Simulation summary

Within r²SCAN+rVV10, H2 adsorbed on a full inhibitor layer of benzenethiol (bound by PhSH + NH2* → C6H5S* + NH3; 3.4 per nm²) on non-crystalline Si3N4 with 4.3 surface NH2 and 4.3 surface NH per square nanometer (slab cell with a surface area of 1.16 nm²) (remark: one patch of a glass that a learned potential made; the slab has a lower form) is found to have a shortest distance from the molecule's H to the surface's C of 2.84 Å and a Bader charge of the adsorbate of 0.00 e.